## SiOCH, modeled as methylated amorphous SiO₂ with 2.8 Si-CH₃ and 1.4 OH per nm², reaction O-H* + Si(OH)(OtBu)3 → O-Si(OH)(OtBu)2* + tBuOH (Si(OH)(OtBu)3 = tris(tert-butoxy)(hydroxy)silane) at a full inhibitor layer of (dimethylamino)trimethylsilane (bound by SiMe3(NMe2) + H* → SiC3H9* + C2H7N; 0.7 per nm²), A = 1.45 nm², P = 10 Pa
transition-state theory on HSE06-D3(BJ)//r²SCAN+rVV10 results
remark: not checked against measurements; one patch of a glass that a learned potential made; the slab may have a lower form; with estimated vibrations
log10 of the surface reaction rate constant relative to the adsorbed state, k in s⁻¹, T = 250 °C: -8.0

## β-Si₃N₄(0001) with Si-H and NH surface densities of 6.0 and 6.0 nm⁻², tricarbonyl(2,3-dimethylbutadiene)ruthenium adsorbed, A = 1.50 nm², P = 10 Pa
transition-state theory on ωB97M-V//r²SCAN+rVV10 results
remark: not checked against measurements
log10 of the equilibrium fractional coverage of the molecular (non-dissociated) precursor state at 250 °C, ignoring its reactions: -8.2

## clean (0001) surface of ruthenium, reaction AlHMe2 → AlCH4* + CH2* + H* (in which further bonds part too; AlHMe2 = hydridodimethylaluminium), 1.01 nm² surface unit cell
RPBE//r²SCAN+rVV10 results
remark: not checked against measurements
ΔE_r for forming the adsorbed products from the non-interacting reactants: -2.30 eV

## hydroxylated m-HfO₂(1̄11) (2.3 terminal OH/nm², 2.3 bridging OH/nm²), tricarbonyl(2,3-dimethylbutadiene)ruthenium adsorbed, 1.31 nm² surface unit cell
transition-state theory on ωB97M-V//r²SCAN+rVV10 results
remark: not checked against measurements
activation energy of non-dissociative desorption at 250 °C (Arrhenius): 0.99 eV
log10 k_des (k_des in s⁻¹) for desorption of the intact molecule at 150 °C: 7.0
log10 k_des (k_des in s⁻¹) for desorption of the intact molecule at 250 °C: 9.3
log10 k_des (k_des in s⁻¹) for desorption of the intact molecule at 350 °C: 10.9
log10 k_des (k_des in s⁻¹) for desorption of the intact molecule at 450 °C: 11.9

## clean (111) surface of copper, reaction [C8H20NSi]* + Ru(EtCp)2 → EtCp* + [C8H20NSi]Ru(EtCp)* (Ru(EtCp)2 = bis(ethylcyclopentadienyl)ruthenium) at a full inhibitor layer of butyl(dimethylamino)dimethylsilane (bound by SiMe2(nBu)(NMe2) → SiC8H20N* + ½ H2; 1.3 per nm²), A = 1.48 nm², P = 10 Pa
transition-state theory on optB88-vdW//r²SCAN+rVV10 results
remark: not checked against measurements; an unconfirmed saddle; with estimated vibrations
log10 of the surface reaction rate constant relative to the adsorbed state, k in s⁻¹, T = 250 °C: -11.0

## bare Mo(110), reaction [C2H5O]* + Ru(tmm)(CO)3 → [C2H5O]Ru(tmm)(CO)2* + CO (Ru(tmm)(CO)3 = tricarbonyl(trimethylenemethane)ruthenium) at a full inhibitor layer of ethanol (bound by EtOH → C2H5O* + ½ H2; 5.9 per nm²), less one molecule per cell,, 1.54 nm² cell, gas at 10 Pa
transition-state theory on optB88-vdW//r²SCAN+rVV10 results
remark: not checked against measurements; a lower path may exist; from a constrained structure, not a true saddle; the reference layer relaxed to a lower form; the top may be a constrained point on the way into the layer; with estimated vibrations
lg(r_net / s⁻¹) per site, competing pathways excluded, T = 150 °C: -6.8
lg(r_net / s⁻¹) per site, competing pathways excluded, T = 250 °C: -6.0
lg(r_net / s⁻¹) per site, competing pathways excluded, T = 350 °C: -5.5

## non-crystalline InGaZnO₄ with 6.9 surface OH groups per square nanometer, reaction Mo(PhEt)2 → Mo(PhEt)* + PhEt (Mo(PhEt)2 = bis(ethylbenzene)molybdenum), 1.16 nm² surface unit cell
r²SCAN+rVV10 results
remark: this method missed its lab check on barriers; a lower path may exist; an electron probably moves on adsorption; crowded by its periodic images; one patch of a glass that a learned potential made; the slab has a lower form
activation barrier from the adsorbed state: 1.47 eV

## bare TiN(100) surface, MoCl5 adsorbed on a full inhibitor layer of ethanethiol (bound by EtSH → C2H5S* + ½ H2; 5.0 per nm²), less one molecule per cell,, 1.78 nm² surface unit cell
transition-state theory on r²SCAN+rVV10 results
remark: not checked against measurements; with estimated vibrations
activation energy of non-dissociative desorption at 400 °C (Arrhenius): 3.63 eV
log10(ν_des / s⁻¹) for desorption of the intact molecule at 400 °C: 19.3
log10 k_des (k_des in s⁻¹) for desorption of the intact molecule at 250 °C: -15.7
log10 k_des (k_des in s⁻¹) for desorption of the intact molecule at 400 °C: -7.9
log10 k_des (k_des in s⁻¹) for desorption of the intact molecule at 550 °C: -2.9

## silicon (100)-(2×1) surface in which every dimer carries one OH group and one hydrogen atom (OH always on the same side of the row), reaction Ru(tmm)(CO)3 → Ru(tmm)(CO)2* + CO (Ru(tmm)(CO)3 = tricarbonyl(trimethylenemethane)ruthenium) at a full inhibitor layer of (dimethylamino)trimethylsilane (bound by SiMe3(NMe2) + H* → SiC3H9* + C2H7N; 3.4 per nm²), less one molecule per cell,, 1.18 nm² surface unit cell
optB88-vdW//r²SCAN+rVV10 results
remark: not checked against measurements; from a constrained structure, not a true saddle
transition-state energy referenced to the reactants at infinite separation: 0.98 eV
activation barrier from the adsorbed state: 1.95 eV
transition-state energy difference between the inhibited and uninhibited surfaces (inhibited − uninhibited, each at its best site): 0.04 eV

## clean WC(0001) (W-terminated), MoF6 adsorbed, 0.88 nm² surface unit cell
transition-state theory on optB88-vdW//r²SCAN+rVV10 results
remark: not checked against measurements
activation energy of non-dissociative desorption at 250 °C (Arrhenius): 2.57 eV
log10 k_des (k_des in s⁻¹) for desorption of the intact molecule at 150 °C: -14.8
log10 k_des (k_des in s⁻¹) for desorption of the intact molecule at 250 °C: -8.9
log10 k_des (k_des in s⁻¹) for desorption of the intact molecule at 350 °C: -5.0
log10 k_des (k_des in s⁻¹) for desorption of the intact molecule at 450 °C: -2.1

## hydroxylated monoclinic ZrO2(-111), with 4.5 bridging OH per nm², carrying the product of O-H* + MoO2(acac)2 → O-MoO2(acac)* + Hacac, H2 adsorbed, 1.33 nm² cell
r²SCAN+rVV10 results
shortest hydrogen–zirconium distance, from the molecule to the surface: 2.57 Å
net molecular charge in the adsorbed state (Bader partitioning): 0.01 e

## bare Ir(111), tetrakis(dimethylamido)hafnium adsorbed on a full inhibitor layer of (dimethylamino)trimethylsilane (bound by SiMe3(NMe2) → SiC5H14N* + ½ H2; 1.9 per nm²), 1.59 nm² cell
rev-vdW-DF2//r²SCAN+rVV10 results
remark: not checked against measurements
E_ads of the molecule (negative = bound): -0.71 eV

## clean (110) surface of tungsten, reaction C4H9S* + NH3 → BuSH + NH2* at a full inhibitor layer of butanethiol (bound by BuSH → C4H9S* + ½ H2; 6.1 per nm²), 1.48 nm² surface unit cell
r²SCAN+rVV10 results
Bader charge of the reacting S atom at the transition state: -0.40 e
Bader charge of the reacting N atom at the transition state: -1.26 e
Bader charge of the reacting H atom at the transition state: 0.31 e

## non-crystalline Al₂O₃ with 7.2 surface OH groups per square nanometer, MoCl5 adsorbed on a full inhibitor layer of phenylphosphonic acid (bound by PhPO3H2 + OH* → PC6H6O3* + H2O; 3.6 per nm²), 1.11 nm² surface unit cell
HSE06-D3(BJ)//r²SCAN+rVV10 results
remark: not checked against measurements; includes a rearrangement of the surface; one patch of a glass that a learned potential made; the slab has a lower form
E_ads of the molecule (negative = bound): -1.11 eV

## native oxide of Co metal (wurtzite CoO(0001) model, 5.7 bridging OH groups per nm²), MoO2Cl2 adsorbed on a full inhibitor layer of aniline (bound by aniline + OH* → C6H6N* + H2O; 3.6 per nm²), 1.40 nm² surface unit cell
transition-state theory on r²SCAN+rVV10 results
remark: not checked against measurements; with estimated vibrations
activation energy of non-dissociative desorption at 400 °C (Arrhenius): 1.92 eV
log10(ν_des / s⁻¹) for desorption of the intact molecule at 400 °C: 17.9
log10 k_des (k_des in s⁻¹) for desorption of the intact molecule at 250 °C: -0.6
log10 k_des (k_des in s⁻¹) for desorption of the intact molecule at 400 °C: 3.5
log10 k_des (k_des in s⁻¹) for desorption of the intact molecule at 550 °C: 6.1

## bare Pt(111), tetraisopropoxohafnium adsorbed, 1.67 nm² cell
transition-state theory on optB88-vdW//r²SCAN+rVV10 results
remark: not checked against measurements; its electronic state is in doubt
activation energy of non-dissociative desorption at 250 °C (Arrhenius): 2.58 eV
log10 k_des (k_des in s⁻¹) for desorption of the intact molecule at 150 °C: -9.1
log10 k_des (k_des in s⁻¹) for desorption of the intact molecule at 250 °C: -3.2
log10 k_des (k_des in s⁻¹) for desorption of the intact molecule at 350 °C: 0.8
log10 k_des (k_des in s⁻¹) for desorption of the intact molecule at 450 °C: 3.7

## disordered RuO₂ layer on Ru(0001), with 3.8 OH per nm² (a model of ruthenium's native oxide), tetrakis(dimethylamido)hafnium adsorbed on a full inhibitor layer of butanethiol (bound by BuSH + OH* → C4H9S* + H2O; 3.8 per nm²), less one molecule per cell,, A = 1.57 nm², P = 10 Pa
transition-state theory on rev-vdW-DF2//r²SCAN+rVV10 results
remark: not checked against measurements; its electronic state is in doubt; one patch of a glass that a learned potential made; the reference layer relaxed to a lower form; with estimated vibrations
log10 of the equilibrium fractional coverage of the molecular (non-dissociated) precursor state at 250 °C, ignoring its reactions: -5.6

## clean C54-TiSi₂(001) surface, reaction C4H12NSi* + H2O → C4H13NSi + OH* at a full inhibitor layer of bis(dimethylamino)dimethylsilane (bound by SiMe2(NMe2)2 → SiC4H12N* + C2H6N*; 1.3 per nm²), A = 1.57 nm², P = 10 Pa
transition-state theory on r²SCAN+rVV10 results
remark: this method missed its lab check on layers' densities and losses; the slab has a lower form
lg(r_net / s⁻¹) per site, competing pathways excluded, T = 150 °C: 3.8
lg(r_net / s⁻¹) per site, competing pathways excluded, T = 250 °C: 3.4
lg(r_net / s⁻¹) per site, competing pathways excluded, T = 350 °C: 3.0
lg(r_net / s⁻¹) per site, competing pathways excluded, T = 450 °C: 2.8